r2SCAN-D4//ωB97X-D3(BJ) run on gas-phase dissociative electron attachment e⁻ + Cr(acac)3 → Cr(acac)2⁻ + acac, acac: acetylacetonato (remark: not checked against measurements) finished: thermochemical threshold energy at 0 K = 3.13 eV
CCSD(T)//ωB97X-D3(BJ) run on gas-phase dissociative electron attachment e⁻ + Te(OH)(OEt) → Te(OEt) + OH⁻ (remark: not checked against measurements) finished: thermochemical threshold energy at 0 K = 1.14 eV
r2SCAN-D4//ωB97X-D3(BJ) run on dissociative electron capture by gaseous BH₂(OH₂) to form the BH₂⁻ anion and neutral H₂O (remark: not checked against measurements; a ground state's spin is unsure; the neutral has a lower form) finished: thermochemical threshold energy at 0 K = 0.18 eV
r2SCAN-D4//ωB97X-D3(BJ) run on OH⁻ formation via Cd atom loss upon electron attachment to gas-phase Cd(OH) (remark: not checked against measurements) finished: thermochemical threshold energy at 0 K = -0.11 eV
B2GP-PLYP-D3(BJ)//ωB97X-D3(BJ) run on gas-phase dissociative electron attachment e⁻ + Ti(NMe2)2(OH)2 → Ti(NMe2)(OH)2 + NMe2⁻ (remark: not checked against measurements) finished: thermochemical threshold energy at 0 K = 2.78 eV
CCSD(T)//ωB97X-D3(BJ) run on gas-phase dissociative ionization e⁻ + CF3OCF=CF2 → CF3O + C2F3⁺ + 2 e⁻, parent molecule: perfluoro(methyl vinyl ether) (remark: a ground state's spin is unsure) finished: thermochemical threshold energy at 0 K = 14.91 eV
B2GP-PLYP-D3(BJ)//ωB97X-D3(BJ) run on the gas-phase dissociative electron attachment e⁻ + WO(OH) → W(OH)⁻ + O (remark: not checked against measurements) finished: thermochemical threshold energy at 0 K = 7.03 eV
r2SCAN-D4//ωB97X-D3(BJ) run on the gas-phase ion-pair formation e⁻ + MgCl(NHMe) → MgCl⁻ + NHMe⁺ (rearranged) + e⁻ (remark: not checked against measurements) finished: thermochemical threshold energy at 0 K = 7.65 eV